Computed values

When gaseous WCp(CO)2(NO) (name: dicarbonyl(cyclopentadienyl)(nitrosyl)tungsten) is calculated with ωB97X-D3(BJ), the Cp-W-N angle is 131 degrees.